[r2SCAN] amorphous Ga-Zn oxide (Ga:Zn = 1:2), O atom (bonded to 2 Ga and 1 Zn at 1.84 to 1.97 Å), defect-free, quenched sample 6 (remark: such values missed their lab check; a learned potential made the glass): ¹⁷O QCC (C_Q) = 5.71 MHz, ηQ = 0.42
[r2SCAN] amorphous In-Ga-O with In:Ga = 2:1, O atom (bonded to 2 In and 1 Ga at 1.87 to 2.19 Å), defect-free, melt-quenched sample 3 (remark: such values missed their lab check; a learned potential made the glass): ¹⁷O QCC (C_Q) = 3.57 MHz, ηQ = 0.54